{"formula": "InAu2Sb3", "sg": "Imm2", "xc": "TPSS", "remark": "doubtful: it includes the strain energy of another functional's geometry", "E_form [eV atom⁻¹]": 0.07}
{"formula": "Ta3VO10", "sg": "Pm", "case": "+2% uniaxial strain along [100]", "xc": "r²SCAN", "maximum distance from V to its first-shell neighbors [Å]": 1.753, "⟨ε_⊥⟩ [%]": -0.398}
{"formula": "Li₅NaP₂", "sg": "#156", "case": "+1% isotropic strain within the (0001) plane", "xc": "GGA-PBEsol", "lowest zone-center optical phonon frequency (negative if imaginary) [cm^-1]": 112.2, "⟨ε_∞⟩": 6.931, "long-wavelength refractive index n_∞ averaged over polarisation directions": 2.633}
{"formula": "GaIn₃P₄", "sg": "#8", "case": "under uniaxial strain of -0.5% in the [001] direction", "xc": "r²SCAN", "maximum distance from In to its first-shell neighbors [Å]": 2.572, "⟨ε_⊥⟩ [%]": 0.132}
{"formula": "GeBiSbTe₄", "case": "free-standing 2D crystal", "xc": "MS2", "remark": "doubtful", "EA [eV]": 4.72}
{"formula": "Zr₂HfSiO₈", "sg": "#82", "xc": "MACE-MPA-0+D3(BJ) (machine-learned potential)", "volume [Å³/atom]": 10.8}
{"formula": "ReO3-type tungsten trioxide", "case": "-0.5% isotropic strain within the (001) plane", "xc": "GGA-PBEsol", "remark": "without LO-TO splitting", "highest-frequency Γ mode without LO–TO splitting [cm^-1]": 581}
{"formula": "Cu₂Co", "sg": "#139", "case": "-1% isotropic strain within the (110) plane", "xc": "WC", "computed bandgap [eV]": 0.00}
{"formula": "InBSb2", "sg": "R3", "xc": "DFT-LDA", "computed bandgap [eV]": 0.00}
{"formula": "Ta₂LiKO₆", "sg": "#155", "xc": "SevenNet-l3i5 (machine-learned potential)", "remark": "without LO-TO splitting", "highest-frequency Γ mode without LO–TO splitting [cm^-1]": 900}
{"formula": "In₆SbAs₂P₃", "sg": "#157", "case": "-1% isotropic strain within the (0001) plane", "xc": "PBEsol0", "computed bandgap [eV]": 1.03}
{"formula": "CoAuCs₂F₆", "sg": "#225", "xc": "PET-OMat-S (machine-learned potential)", "lowest zone-center optical phonon frequency (negative if imaginary) [cm^-1]": -141.6}